First-principles data

At the WC level, hexagonal VNb4Ta2N7 [P-6m2, No. 187] shows a calculated HOMO-LUMO gap of 0.000 eV.
At the LDA level, a W-on-Cr substitution in rhombohedral Cr2Ba3O8 [R-3m, No. 166] (1 of 4 replaced) (remark: doubtful: it includes the strain energy of another functional's geometry) shows a substitution energy of -0.1 eV.
At the r²SCAN+D3(BJ)-ATM level, the trigonal ZnHg2Te3(11-20) surface [P3m1, No. 156] (d_slab = 9.0 Å) shows an E_surf of 0.2 J m⁻².
At the r²SCAN+rVV10 level, a neutral Ti-site vacancy in monoclinic TiSrF5 [C2/c, No. 15] (calculated in a cell of 28 atoms) shows a total spin magnetic moment of the cell of 0.000 Bohr magnetons and a maximum atom-resolved spin moment of 0.000 Bohr magnetons.
According to rev-vdW-DF2, Zr substituting for Sc (5-fold site) in Sc8Ru2Al [Cm] (1 in 24) (remark: doubtful: it includes the strain energy of another functional's geometry) has a substitution energy of 0.4 eV.
At the r2SCAN level, a Cl-on-S substitution (3-fold site) in monoclinic Zn2PbCs2S4 [C2/m, No. 12] (1 of 12 replaced) shows a cell parameter a of 16.74 Å, a length of lattice vector b of 4.075 Å, a c-axis length of 8.064 Å, a mean dopant-site bond length (CN = 3) of 2.771 Å and a relative variation of the volume per atom of 2.645 %.
According to HSE06, the cubic AlCuPt(110) surface [F-43m, No. 216] (d_slab = 8.2 Å) has a work function Φ of 4.4 eV.
According to r2SCAN, monoclinic Pt2La3Si4 [C2/m, No. 12] has a formation energy of -1.1 eV atom⁻¹.
According to HSE06, the cubic Rh3V(111) surface [Pm-3m, No. 221] (d_slab = 4.3 Å) has a calculated band gap of 0.0 eV.
According to PBEsol+D3(BJ), the trigonal Sn2SrGe2(10-11) surface [P-3m1, No. 164] (d_slab = 10.6 Å) (remark: doubtful) has an average DOS within approximately ±0.2 eV of the Fermi level of 0.404 states/eV per atom.
According to PBEsol, tetragonal AlMoTi2 [P4/mmm, No. 123] has an average DOS within approximately ±0.2 eV of the Fermi level of 0.660 states/eV per atom, a ⟨vF⟩ of 3.559 10⁵ m/s, a polycrystalline shear modulus in the Voigt-Reuss-Hill approximation of 61.93 GPa, a Hill-averaged Young's modulus of 162.8 GPa, a C11 of 241.1 GPa and a C12 of 113.1 GPa.
At the PET-OMat-S (machine-learned potential) level, the orthorhombic Tb2B2C3(100) surface [Cmmm, No. 65] (d_slab = 5.0 Å) shows an E_surf of 1.3 J m⁻².
At the r²SCAN+rVV10 level, a neutral S-site vacancy (site 2 of 5) in rhombohedral Zn6Hg2S5Se3 [R3m, No. 160] (calculated in a cell of 48 atoms) shows a calculated largest gap near EF of 0.456 eV and a calculated HOMO-LUMO gap of 0.456 eV.
According to HSE06, a neutral Zn-on-Cd antisite in MgCdZnO3 [C2/m] (36-atom cell) has a calculated largest gap near EF of 2.241 eV and a calculated HOMO-LUMO gap of 2.241 eV.
At the HSE06 level, the (110) surface of BaAg2SiSe2Te2 [Fmm2] (7.3 Å film) shows an ionization energy of 5.8 eV.
At the r²SCAN+rVV10 level, tetragonal GeSi2 [I41/amd, No. 141] shows a mean atomic volume of 21 Å³ per atom.